Relaxed structures from a DFT study of these cases:
- an O vacancy with added N near the interface of amorphous HfO2 on amorphous SiO2 (model 2)
- an O vacancy near the interface of amorphous HfO2 on amorphous SiO2 (model 2)

They can include metastable forms and reference structures, such as a clean host or a free molecule. Learned potentials proposed many of the starting structures, and made any amorphous part.

A periodic cell (Hf40NO149Si35, charge +3), relaxed in r2SCAN:
225
Lattice="11 0 0 0 11 0 0 0 24.807" pbc="T T T"
O 3.144 1.685 0.047
O 2.541 5.758 0.042
Hf 7.714 1.757 0.291
O 7.27 8.118 0.465
O 4.94 9.406 0.463
O 2.416 9.865 0.465
Hf 1.426 0.724 0.643
O 0.829 7.562 0.692
O 8.725 3.317 1.034
Hf 6.686 4.554 1.033
O 5.366 6.176 1.219
Hf 8.748 9.284 1.176
O 4.615 3.824 1.521
Hf 10.556 4.146 1.455
O 0.313 2.182 1.623
O 8.275 0.168 1.684
Hf 4.535 1.841 1.65
Hf 3.409 5.507 1.752
Hf 5.406 8.071 1.825
O 6.565 2.111 2.055
O 3.388 7.695 2.056
Hf 1.537 8.664 2.12
O 1.576 4.465 2.217
O 0.655 10.644 2.215
O 10.025 8.536 2.42
O 2.744 1.238 2.628
O 7.433 5.149 2.693
O 5.082 0.251 2.915
O 10.273 5.504 2.943
O 6.788 9.216 2.889
Hf 7.065 0.342 3.292
Hf 0.674 1.328 3.501
O 1.194 7.253 3.696
O 3.229 5.455 3.909
O 5.414 7.179 4.001
Hf 10.105 7.312 3.952
Hf 1.162 5.137 4.051
O 2.301 9.637 4.13
Hf 3.63 0.181 4.33
O 10.876 3.114 4.275
Hf 7.286 5.455 4.563
O 7.552 1.709 4.723
O 8.232 7.296 4.672
O 10.239 0.667 4.828
O 7.929 10.114 4.912
O 4.432 1.926 5.042
O 5.562 4.421 5.032
Hf 6.545 8.588 4.999
O 1.96 1.307 5.079
O 10.71 8.833 5.271
O 4.999 9.967 5.293
Hf 4.391 6.073 5.435
O 8.169 4 5.467
O 10.782 5.974 5.461
Hf 9.447 2.479 5.633
Hf 1.672 8.863 5.836
Hf 6.17 2.646 5.916
O 1.813 4.4 5.892
Hf 9.479 10.281 6.124
Hf 2.835 2.739 6.201
O 6.435 6.562 6.214
O 3.025 7.399 6.264
O 2.852 10.292 6.834
O 6.431 8.85 7.041
O 5.998 0.876 7.072
O 8.882 0.942 7.172
O 4.509 3.118 7.236
Hf 0.173 5.364 7.247
O 10.13 3.578 7.279
O 0.369 10.101 7.427
Hf 4.929 10.17 7.481
O 4.408 5.639 7.576
O 9.026 8.738 7.606
O 7.177 3.162 7.745
O 1.919 2.095 7.824
Hf 7.55 7.232 7.786
O 0.956 7.363 7.779
O 9.318 6.054 7.983
O 1.865 4.928 8.421
Hf 2.973 6.748 8.356
Hf 1.832 0.148 8.529
Hf 7.292 1.173 8.664
Hf 10.668 8.653 8.742
Hf 5.278 4.022 8.813
Hf 8.798 4.145 8.844
O 3.891 8.514 8.843
O 3.725 0.405 9.037
O 7.023 5.322 9.086
O 6.24 10.437 9.078
O 6.939 7.858 9.529
Hf 1.56 3.278 9.565
O 5.92 2.269 9.733
O 8.865 2.297 9.715
O 0.564 1.459 9.789
O 10.714 4.496 9.752
O 3.598 3.236 10.018
O 1.531 9.566 9.951
O 10.06 10.059 10.185
O 4.773 5.432 10.281
O 2.377 6.817 10.476
O 10.656 7.563 10.46
O 7.808 0.184 10.756
Hf 9.931 0.904 10.821
Hf 4.402 1.319 10.813
Hf 3.299 8.698 10.828
Hf 6.369 9.384 10.781
Hf 6.477 6.359 10.942
O 8.466 5.129 11.065
Hf 0.433 5.828 11.203
O 4.561 10.271 11.195
O 5.07 7.838 11.3
O 1.705 4.255 11.369
O 2.637 1.489 11.768
Hf 3.596 4.822 11.839
Hf 0.185 9.088 11.842
N 9.27 5.651 11.851
O 7.623 7.921 11.882
O 5.888 1.319 12.224
O 0.332 0.287 12.259
Si 7.285 0.617 12.264
O 2.14 9.169 12.63
O 8.664 1.45 12.687
O 5.883 5.6 12.691
O 0.511 7.184 12.839
Si 1.593 1.143 12.938
O 7.098 10.097 12.873
O 4.563 3.536 12.985
O 9.61 9.304 12.965
Si 8.11 8.781 13.158
O 2.718 5.89 13.296
O 7.34 3.542 13.395
O 0.953 2.453 13.621
Si 5.889 4.265 13.607
O 0.264 4.928 13.709
Si 8.259 2.393 14.029
Si 1.285 6.221 13.951
O 2.292 0.281 14.108
Si 2.361 9.677 14.208
Si 0.147 3.508 14.528
O 9.616 2.967 14.632
O 7.83 8.124 14.568
O 3.778 9.105 14.67
O 7.322 1.283 14.754
O 5.837 4.571 15.181
O 1.138 9.235 15.18
O 1.332 6.725 15.473
O 6.033 10.092 15.614
O 8.214 5.784 15.661
Si 6.264 0.659 15.855
O 4.79 1.353 15.879
Si 8.472 7.387 15.865
O 10.015 7.798 15.915
O 0.738 3.843 15.97
Si 4.761 9.128 15.956
Si 0.589 8.027 16.145
Si 7.014 4.858 16.271
O 5.287 7.642 16.256
O 7.623 3.453 16.793
O 2.671 2.494 16.9
O 7.69 7.839 17.211
O 3.939 9.626 17.242
O 6.939 0.977 17.286
Si 4.132 1.952 17.267
Si 1.395 3.36 17.372
O 6.343 5.608 17.52
Si 6.212 7.208 17.526
O 0.856 8.25 17.713
O 5.263 2.975 17.834
Si 6.822 2.502 17.854
O 0.185 2.625 18.18
O 1.979 4.506 18.368
O 3.947 0.887 18.462
Si 3.647 10.33 18.675
O 5.559 7.648 18.888
Si 0.849 9.11 19.118
O 2.125 10.075 19.071
O 10.583 10.118 19.223
O 7.462 2.509 19.302
O 9.635 4.386 19.532
Si 10.625 3.084 19.645
O 4.564 9.794 19.886
Si 2.11 4.443 20
O 8.182 0.004 20.095
Si 5.216 8.379 20.271
Si 8.193 1.582 20.403
O 9.778 1.946 20.396
O 9.044 8.539 20.445
Si 9.482 10.076 20.407
O 0.937 3.443 20.527
O 3.547 3.891 20.49
O 7.865 6.277 20.492
O 0.861 8.194 20.457
O 1.877 5.892 20.618
Si 9.092 5.252 20.799
O 6.563 8.598 21.109
O 4.27 7.418 21.151
Si 7.916 7.733 21.223
O 10.323 6.149 21.287
Si 0.776 6.826 21.331
O 5.961 4.153 21.629
O 7.426 1.949 21.777
Si 4.375 3.986 21.873
O 10.066 10.46 21.865
O 8.57 4.28 21.994
Si 7.227 3.46 22.355
O 4.199 2.522 22.626
O 3.909 5.33 22.68
Si 4.317 6.92 22.691
O 8.25 7.595 22.811
O 1.088 6.955 22.912
O 3.876 10.774 23.228
O 5.795 6.984 23.331
Si 10.044 10.861 23.413
O 3.485 8.081 23.504
Si 4.239 1.3 23.663
O 0.445 0.558 23.811
O 8.85 0.88 23.806
O 6.918 3.301 23.953
Si 7.261 7.08 23.975
Si 3.683 9.493 24.269
Si 1.092 6.367 24.429
O 9.796 9.588 24.413
O 7.71 5.702 24.629
O 5.542 1.245 24.676
O 10.992 5.181 24.686

A periodic cell (Hf40NO149Si35, charge +3), relaxed in r2SCAN:
225
Lattice="11 0 0 0 11 0 0 0 24.807" pbc="T T T"
O 3.17 1.686 0.009
O 2.553 5.819 0.047
Hf 7.731 1.775 0.234
O 2.414 9.885 0.43
O 7.289 8.146 0.5
O 4.941 9.432 0.472
Hf 1.438 0.761 0.609
O 0.818 7.596 0.691
O 8.757 3.312 1
Hf 6.695 4.525 1.087
Hf 8.807 9.337 1.079
O 5.401 6.184 1.293
Hf 10.559 4.184 1.441
O 4.598 3.841 1.51
O 8.267 0.185 1.647
Hf 4.549 1.865 1.61
O 0.342 2.225 1.589
Hf 3.421 5.542 1.75
Hf 5.411 8.104 1.845
O 6.584 2.184 1.987
O 3.389 7.74 2.047
Hf 1.541 8.714 2.101
O 1.583 4.513 2.202
O 0.638 10.689 2.171
O 10.011 8.601 2.391
O 2.748 1.256 2.591
O 7.447 5.054 2.766
O 10.284 5.586 2.9
O 6.704 9.307 2.941
O 5.111 0.382 2.967
Hf 7.094 0.404 3.281
Hf 0.659 1.367 3.468
O 1.187 7.339 3.697
O 3.222 5.531 3.895
Hf 10.079 7.38 3.929
Hf 1.157 5.216 4.014
O 5.407 7.227 3.986
O 2.253 9.732 4.119
O 10.818 3.168 4.184
Hf 3.599 0.262 4.318
Hf 7.266 5.538 4.592
O 8.2 7.377 4.62
O 7.529 1.833 4.694
O 10.223 0.728 4.821
O 7.897 10.21 4.945
O 1.933 1.403 5.049
Hf 6.495 8.684 5.003
O 4.381 1.999 5.082
O 5.541 4.497 5.07
O 10.67 8.905 5.252
O 4.894 9.989 5.304
O 10.779 6.042 5.421
Hf 4.376 6.155 5.422
Hf 9.42 2.56 5.56
O 8.145 4.122 5.572
Hf 1.634 8.904 5.81
Hf 6.112 2.708 5.925
O 1.785 4.443 5.854
O 6.388 6.712 6.201
O 3.029 7.475 6.226
Hf 9.474 10.353 6.158
Hf 2.793 2.784 6.256
O 2.74 10.344 6.853
O 5.947 0.915 7.031
O 6.389 8.997 7.063
O 8.853 1.052 7.178
O 10.155 3.645 7.178
Hf 0.227 5.402 7.191
O 4.474 3.205 7.273
O 0.284 10.039 7.505
Hf 4.798 10.204 7.501
O 4.431 5.731 7.632
O 8.981 8.827 7.578
O 0.985 7.375 7.74
O 1.829 2.091 7.837
O 7.135 3.253 7.78
Hf 7.485 7.412 7.8
O 9.374 6.247 7.924
O 1.876 4.936 8.372
Hf 2.974 6.822 8.357
Hf 1.701 0.115 8.591
Hf 7.216 1.166 8.597
Hf 8.739 4.361 8.607
Hf 5.309 4.133 8.838
Hf 10.571 8.455 8.75
O 3.942 8.591 8.785
O 3.599 0.46 9.049
O 7.099 5.596 9.018
O 5.995 10.621 9.137
Hf 1.475 3.324 9.509
O 10.604 4.564 9.607
O 7.055 8.149 9.551
O 5.89 2.346 9.698
O 0.403 1.447 9.769
O 8.935 2.538 9.848
O 3.51 3.389 9.989
O 1.605 9.454 9.973
O 8.054 0.158 10.238
O 10.166 9.802 10.261
O 5.038 5.389 10.444
O 2.814 6.754 10.432
N 8.179 3.337 10.541
O 10.68 7.285 10.475
Hf 4.417 1.326 10.749
Hf 3.427 8.713 10.823
Hf 6.531 9.691 10.832
Hf 9.916 0.662 10.879
Hf 6.595 6.589 10.946
O 4.558 10.319 11.237
O 1.498 4.364 11.31
O 5.251 7.971 11.372
Hf 10.867 5.458 11.473
Hf 3.451 4.97 11.63
O 2.655 1.563 11.712
O 7.881 8.009 11.842
Hf 0.296 8.878 11.804
O 6.019 1.163 12.034
O 9.425 4.113 12.012
O 0.432 0.186 12.226
O 8.722 1.481 12.59
O 2.216 8.992 12.627
O 6.725 5.643 12.656
O 4.705 3.922 12.777
O 0.472 7.028 12.809
O 7.392 10.188 12.792
Si 1.667 1.072 12.889
Si 7.186 0.828 13.036
O 9.834 9.273 13.048
Si 8.783 3.093 13.118
Si 8.309 8.822 13.16
O 2.839 5.974 13.264
O 7.233 3.259 13.386
Si 6.074 4.418 13.476
O 1.057 2.34 13.68
O 0.466 4.865 13.711
Si 1.408 6.218 13.921
O 2.461 0.178 13.974
Si 2.407 9.587 14.182
O 9.7 3.126 14.431
Si 0.283 3.457 14.532
O 7.911 8.151 14.541
O 6.981 0.958 14.601
O 3.756 8.94 14.732
O 5.957 4.695 15.057
O 1.145 9.252 15.149
O 1.38 6.748 15.435
O 8.317 5.77 15.635
Si 8.506 7.381 15.849
O 5.961 9.853 15.791
Si 6.13 0.442 15.872
O 4.645 1.103 15.94
O 10.046 7.801 15.942
O 0.793 3.776 15.997
Si 0.622 8.039 16.123
Si 4.662 8.93 16.071
Si 7.106 4.817 16.203
O 5.185 7.447 16.37
O 7.643 3.381 16.696
O 2.626 2.346 17.024
O 6.942 0.903 17.183
O 7.668 7.799 17.169
Si 4.106 1.811 17.316
O 3.806 9.461 17.324
Si 1.39 3.292 17.424
O 6.463 5.503 17.512
Si 6.242 7.09 17.556
Si 6.832 2.431 17.735
O 5.259 2.877 17.729
O 0.911 8.261 17.689
O 0.14 2.609 18.205
O 1.974 4.463 18.386
O 4.024 0.767 18.542
Si 3.604 10.234 18.739
O 5.662 7.539 18.952
Si 0.824 9.102 19.102
O 2.066 10.114 19.141
O 7.445 2.445 19.205
O 10.518 10.064 19.164
O 9.616 4.395 19.546
Si 10.588 3.082 19.664
O 4.498 9.637 19.932
Si 2.089 4.424 20.018
O 8.155 10.984 20.101
Si 5.233 8.268 20.309
Si 8.146 1.573 20.36
O 9.728 1.949 20.402
O 0.832 8.173 20.431
Si 9.468 10.073 20.392
O 0.905 3.435 20.546
O 3.527 3.878 20.504
O 7.863 6.282 20.536
O 9.037 8.543 20.526
O 1.864 5.879 20.627
Si 9.088 5.254 20.822
O 4.317 7.275 21.182
O 6.543 8.572 21.185
O 10.322 6.136 21.324
Si 0.769 6.826 21.331
Si 7.91 7.727 21.287
O 5.952 4.182 21.609
O 7.372 1.966 21.727
O 10.133 10.51 21.802
Si 4.373 3.969 21.872
O 8.566 4.273 22.008
Si 7.207 3.469 22.332
O 4.237 2.486 22.587
O 3.899 5.27 22.742
Si 4.334 6.855 22.743
O 1.1 6.994 22.907
O 8.249 7.57 22.873
O 3.897 10.755 23.202
Si 10.09 10.905 23.348
O 5.802 6.905 23.416
O 3.523 8.07 23.502
Si 4.267 1.277 23.633
O 0.464 0.64 23.767
O 8.852 0.869 23.751
O 6.911 3.322 23.936
Si 7.272 7.053 24.046
Si 3.696 9.491 24.259
O 9.886 9.613 24.338
Si 1.098 6.406 24.425
O 5.566 1.231 24.651
O 0.011 5.208 24.671
O 7.756 5.706 24.736

A periodic cell (Hf40NO149Si35, charge +2, net moment 1 μB), relaxed in r2SCAN:
225
Lattice="11 0 0 0 11 0 0 0 24.807" pbc="T T T"
O 3.124 1.677 0.024
O 2.526 5.787 0.036
Hf 7.71 1.77 0.276
O 7.24 8.072 0.488
O 4.946 9.391 0.453
O 2.425 9.869 0.459
Hf 1.41 0.716 0.635
O 0.819 7.605 0.669
O 8.728 3.314 1.02
Hf 6.656 4.518 1.07
O 5.356 6.166 1.245
Hf 8.676 9.281 1.222
O 4.57 3.828 1.503
Hf 10.548 4.161 1.458
Hf 4.519 1.847 1.629
O 0.316 2.196 1.604
O 8.248 0.201 1.677
Hf 3.391 5.523 1.752
Hf 5.406 8.067 1.839
O 6.544 2.183 2.019
O 3.388 7.711 2.048
Hf 1.538 8.678 2.127
O 1.572 4.475 2.213
O 0.66 10.655 2.211
O 10.005 8.551 2.416
O 2.746 1.245 2.616
O 7.43 5.145 2.694
O 5.092 0.297 2.919
O 10.259 5.506 2.948
O 6.811 9.239 2.86
Hf 7.064 0.379 3.304
Hf 0.69 1.364 3.494
O 1.192 7.238 3.636
O 3.243 5.484 3.897
Hf 10.118 7.323 3.949
O 5.425 7.199 4.004
Hf 1.174 5.137 4.057
O 2.299 9.65 4.135
Hf 3.619 0.202 4.335
O 10.909 3.154 4.274
Hf 7.296 5.475 4.564
O 8.237 7.322 4.648
O 7.56 1.769 4.697
O 10.237 0.705 4.773
O 7.923 10.149 4.907
O 5.575 4.433 5.027
Hf 6.546 8.614 5.018
O 1.965 1.354 5.071
O 4.433 1.932 5.082
O 10.736 8.854 5.247
O 4.999 9.985 5.261
Hf 4.409 6.083 5.432
O 8.195 4.045 5.476
O 10.814 5.994 5.458
Hf 9.449 2.512 5.62
O 1.88 4.436 5.895
Hf 1.692 8.891 5.884
Hf 6.166 2.657 5.951
Hf 9.508 10.315 6.093
O 6.46 6.569 6.212
O 3.12 7.462 6.228
Hf 2.855 2.753 6.253
O 2.823 10.35 6.821
O 6.023 0.88 7.034
O 6.373 8.846 7.045
O 8.917 1.002 7.094
O 4.534 3.185 7.27
O 10.102 3.677 7.274
Hf 0.198 5.417 7.266
O 8.94 8.844 7.516
O 0.362 10.013 7.469
Hf 4.88 10.184 7.477
O 4.49 5.7 7.676
O 1.059 7.424 7.691
O 1.904 2.119 7.846
O 7.189 3.212 7.766
Hf 7.568 7.278 7.796
O 9.528 6.388 8.075
O 1.854 4.98 8.43
Hf 3.026 6.813 8.355
Hf 1.765 0.129 8.615
Hf 10.552 8.448 8.646
Hf 7.314 1.127 8.655
O 3.956 8.589 8.804
Hf 5.393 4.082 8.854
Hf 8.837 4.052 8.917
O 3.681 0.464 9.02
O 7.263 5.401 9.146
O 6.108 10.503 9.065
O 7.113 7.976 9.537
O 8.932 2.2 9.605
Hf 1.566 3.309 9.571
O 5.949 2.282 9.719
O 10.683 4.482 9.746
O 0.545 1.456 9.77
O 3.595 3.388 10.004
O 1.75 9.596 10.07
O 10.271 9.904 10.102
O 8.03 0.008 10.349
O 2.848 6.763 10.433
O 10.893 7.438 10.426
O 5.149 5.325 10.483
Hf 9.86 0.757 10.761
Hf 4.44 1.325 10.752
Hf 3.507 8.706 10.85
Hf 6.578 9.559 10.764
Hf 6.741 6.475 11.045
O 4.67 10.308 11.202
O 1.595 4.423 11.337
O 5.318 7.895 11.322
N 8.702 4.105 11.43
Hf 0.036 5.716 11.407
O 2.67 1.585 11.693
Hf 3.516 5.034 11.652
O 9.002 5.414 11.734
Hf 0.362 9.093 11.743
O 7.921 8.036 11.842
O 0.39 0.321 12.197
O 5.866 1.302 12.199
O 8.553 1.534 12.525
O 2.254 9.139 12.647
O 0.519 7.249 12.824
O 7.262 10.173 12.808
Si 1.644 1.168 12.859
O 6.418 5.81 12.869
O 9.803 9.447 12.933
Si 7.082 0.796 13.045
Si 8.571 3.138 12.958
O 4.558 3.948 12.951
Si 8.321 8.9 13.133
O 2.887 6.159 13.228
O 7.113 3.409 13.467
O 1.064 2.483 13.601
Si 5.9 4.504 13.64
O 0.515 5.046 13.638
Si 1.464 6.397 13.891
O 2.373 0.303 14.018
O 9.69 3.382 14.059
Si 2.38 9.707 14.207
Si 0.264 3.615 14.388
O 7.989 8.222 14.53
O 7.011 0.98 14.627
O 3.726 9.063 14.776
O 5.843 4.703 15.235
O 1.116 9.335 15.171
O 1.436 6.841 15.436
O 8.249 5.817 15.647
Si 8.511 7.422 15.842
O 5.955 9.9 15.829
Si 6.122 0.489 15.881
O 4.63 1.146 15.924
O 0.651 3.827 15.918
O 10.068 7.777 15.967
Si 0.63 8.098 16.135
Si 4.642 8.995 16.101
Si 7.067 4.876 16.287
O 5.17 7.507 16.386
O 7.626 3.447 16.779
O 2.577 2.434 16.9
O 7.67 7.879 17.148
O 6.905 0.959 17.205
Si 4.042 1.879 17.265
Si 1.313 3.34 17.328
O 3.798 9.514 17.368
O 6.476 5.6 17.602
Si 6.247 7.187 17.569
O 5.201 2.926 17.717
O 0.908 8.32 17.705
Si 6.774 2.478 17.768
O 0.082 2.636 18.128
O 1.915 4.478 18.329
O 3.892 0.86 18.509
Si 3.58 10.309 18.766
O 5.673 7.691 18.947
Si 0.81 9.12 19.14
O 7.351 2.457 19.249
O 2.063 10.115 19.218
O 10.515 10.093 19.217
O 9.557 4.393 19.513
Si 10.537 3.082 19.602
Si 2.046 4.413 19.965
O 4.531 9.777 19.952
O 8.117 10.975 20.083
O 9.688 1.938 20.338
Si 5.223 8.377 20.32
Si 8.104 1.562 20.357
O 0.795 8.161 20.445
Si 9.423 10.063 20.411
O 0.861 3.419 20.478
O 3.479 3.861 20.471
O 7.81 6.279 20.529
O 8.994 8.524 20.473
O 1.818 5.862 20.587
Si 9.034 5.242 20.802
O 4.277 7.367 21.144
O 6.532 8.613 21.216
O 10.279 6.115 21.296
Si 0.73 6.797 21.322
Si 7.879 7.726 21.277
O 5.909 4.138 21.604
O 7.354 1.932 21.739
Si 4.323 3.962 21.849
O 10.018 10.457 21.86
O 8.519 4.25 21.978
Si 7.17 3.437 22.336
O 4.166 2.494 22.598
O 3.856 5.301 22.663
Si 4.3 6.883 22.695
O 1.068 6.946 22.894
O 8.236 7.555 22.853
O 3.871 10.755 23.214
O 5.775 6.912 23.346
Si 9.995 10.854 23.413
O 3.486 8.071 23.488
Si 4.222 1.282 23.65
O 0.421 0.5 23.813
O 8.846 0.933 23.767
O 6.879 3.287 23.934
Si 7.238 7.027 24.007
Si 3.685 9.48 24.266
Si 1.076 6.392 24.429
O 9.675 9.608 24.421
O 5.524 1.231 24.662
O 10.977 5.207 24.693
O 7.694 5.653 24.652

A periodic cell (Hf40NO149Si35, charge +1), relaxed in r2SCAN:
225
Lattice="11 0 0 0 11 0 0 0 24.807" pbc="T T T"
O 3.119 1.666 0.005
Hf 7.711 1.761 0.297
O 4.964 9.389 0.441
O 2.428 9.882 0.449
O 7.247 8.041 0.485
Hf 1.403 0.718 0.653
O 0.752 7.648 0.684
O 8.718 3.321 1.032
Hf 6.656 4.508 1.072
O 5.34 6.162 1.158
Hf 8.64 9.264 1.272
O 4.558 3.827 1.428
Hf 10.538 4.182 1.459
Hf 4.519 1.848 1.612
O 0.295 2.199 1.624
Hf 3.382 5.531 1.62
O 8.235 0.206 1.702
Hf 5.406 8.037 1.828
O 6.528 2.228 2.009
O 3.377 7.74 1.955
O 1.564 4.479 2.149
Hf 1.546 8.682 2.136
O 0.655 10.647 2.22
O 9.922 8.513 2.49
O 2.746 1.243 2.585
O 7.403 5.23 2.676
O 6.827 9.213 2.847
O 5.102 0.287 2.886
O 10.258 5.472 2.981
Hf 7.061 0.359 3.334
Hf 0.684 1.371 3.515
O 1.166 7.239 3.6
O 3.271 5.643 3.666
O 5.42 7.177 3.932
Hf 1.267 5.149 4.01
Hf 10.114 7.28 4.009
O 2.291 9.626 4.139
Hf 3.619 0.176 4.295
O 0.013 3.176 4.354
Hf 7.205 5.5 4.56
O 7.563 1.763 4.689
O 10.213 0.734 4.764
O 8.243 7.286 4.779
O 7.882 10.133 4.915
O 1.992 1.308 5.045
O 5.518 4.399 5.001
Hf 6.478 8.582 5.012
O 4.472 1.869 5.075
O 4.973 9.975 5.248
O 10.713 8.852 5.272
O 8.131 4.05 5.441
Hf 4.27 5.982 5.393
O 10.968 5.947 5.488
Hf 9.459 2.562 5.636
O 2.434 4.511 5.642
Hf 1.665 8.914 5.914
Hf 6.193 2.654 5.958
Hf 9.471 10.344 6.101
Hf 2.925 2.712 6.22
O 6.301 6.615 6.16
O 3.071 7.458 6.202
O 2.803 10.354 6.845
O 6.051 0.88 7.043
O 6.327 8.877 7.048
O 8.924 1.052 7.106
O 10.064 3.742 7.217
O 4.554 3.131 7.273
Hf 0.093 5.521 7.381
O 8.887 8.913 7.52
O 0.319 10.075 7.466
Hf 4.864 10.222 7.499
O 4.436 5.682 7.674
O 1.008 7.497 7.73
O 1.848 2.135 7.781
O 7.174 3.223 7.77
Hf 7.47 7.317 7.774
O 9.424 6.463 8.067
O 1.866 4.991 8.231
Hf 3.001 6.838 8.318
Hf 1.726 0.159 8.62
Hf 7.299 1.19 8.697
Hf 10.479 8.526 8.672
Hf 5.354 4.129 8.835
O 3.946 8.612 8.788
Hf 8.758 4.182 8.911
O 7.1 5.494 8.915
O 3.645 0.501 9.018
O 6.086 10.543 9.098
Hf 1.512 3.369 9.467
O 10.744 4.583 9.493
O 7.129 8.005 9.552
O 5.893 2.317 9.713
O 8.875 2.36 9.706
O 0.519 1.509 9.755
O 3.516 3.446 9.971
O 1.711 9.59 10.057
O 10.238 9.964 10.123
O 8.023 0.078 10.366
O 2.871 6.746 10.381
O 10.755 7.434 10.4
O 5.161 5.298 10.525
Hf 9.845 0.846 10.784
Hf 4.412 1.337 10.758
Hf 3.497 8.695 10.836
Hf 6.552 9.566 10.786
N 8.636 5.059 10.973
Hf 6.779 6.429 11.028
O 4.619 10.328 11.21
O 1.457 4.448 11.267
Hf 10.754 5.607 11.345
O 5.306 7.93 11.307
Hf 3.428 5.018 11.601
O 2.673 1.615 11.734
Hf 0.3 9.039 11.714
O 7.907 8.046 11.857
O 9.341 4.155 12.001
O 0.365 0.358 12.194
O 5.882 1.312 12.167
O 8.583 1.576 12.575
O 2.182 9.06 12.64
O 0.372 7.146 12.756
O 7.277 10.205 12.813
Si 1.626 1.174 12.872
O 4.562 3.991 12.898
O 6.413 5.902 12.899
Si 7.099 0.835 13.023
O 9.805 9.438 12.969
Si 8.659 3.15 13.139
Si 8.312 8.912 13.141
O 2.768 6.097 13.19
O 7.151 3.486 13.365
Si 5.907 4.547 13.581
O 1.07 2.461 13.683
O 0.392 4.972 13.693
Si 1.333 6.328 13.83
O 2.364 0.258 13.989
Si 2.335 9.665 14.178
O 9.668 3.186 14.377
Si 0.247 3.563 14.496
O 7.956 8.245 14.542
O 6.98 1.038 14.604
O 3.686 9.033 14.755
O 5.846 4.657 15.193
O 1.081 9.334 15.167
O 1.352 6.83 15.369
O 8.226 5.824 15.633
Si 8.473 7.431 15.842
O 5.928 9.917 15.763
Si 6.109 0.504 15.851
O 4.623 1.164 15.942
O 0.711 3.85 15.995
O 10.021 7.796 15.994
Si 0.594 8.084 16.105
Si 4.628 8.998 16.058
Si 7.05 4.86 16.255
O 5.153 7.51 16.35
O 7.637 3.446 16.767
O 2.616 2.458 16.984
O 6.916 0.944 17.176
O 7.629 7.869 17.156
Si 4.074 1.878 17.306
O 3.813 9.521 17.344
Si 1.347 3.354 17.398
Si 6.205 7.164 17.545
O 6.435 5.578 17.563
O 0.902 8.304 17.677
Si 6.813 2.459 17.756
O 5.242 2.913 17.757
O 0.132 2.608 18.186
O 1.908 4.507 18.404
O 3.931 0.841 18.536
Si 3.588 10.291 18.751
O 5.609 7.631 18.927
Si 0.81 9.109 19.105
O 7.42 2.425 19.225
O 2.062 10.108 19.178
O 10.519 10.084 19.223
O 9.568 4.353 19.52
Si 10.56 3.056 19.646
O 4.515 9.736 19.945
Si 2.047 4.422 20.035
O 8.133 10.95 20.096
Si 5.205 8.334 20.304
Si 8.13 1.536 20.363
O 9.717 1.906 20.379
O 0.803 8.142 20.402
Si 9.436 10.033 20.426
O 0.865 3.419 20.542
O 3.488 3.863 20.502
O 7.809 6.248 20.513
O 9.002 8.495 20.461
O 1.832 5.855 20.697
Si 9.034 5.216 20.794
O 4.263 7.338 21.148
O 6.534 8.578 21.167
O 10.274 6.104 21.267
Si 0.706 6.819 21.331
Si 7.88 7.697 21.259
O 5.93 4.127 21.601
O 7.354 1.916 21.724
Si 4.348 3.952 21.87
O 10.013 10.409 21.888
O 8.534 4.227 21.978
Si 7.183 3.416 22.338
O 4.192 2.478 22.597
O 3.895 5.285 22.699
Si 4.303 6.878 22.705
O 8.24 7.54 22.835
O 0.956 7.055 22.903
O 3.882 10.74 23.201
O 5.787 6.941 23.318
Si 9.976 10.829 23.442
O 3.482 8.067 23.486
Si 4.229 1.262 23.648
O 0.398 0.486 23.837
O 8.828 0.921 23.767
O 6.886 3.258 23.928
Si 7.244 7.014 23.997
Si 3.692 9.475 24.272
Si 0.983 6.456 24.421
O 9.643 9.601 24.461
O 7.679 5.621 24.613
O 5.526 1.211 24.664
O 10.893 5.265 24.693
O 2.437 5.828 24.756
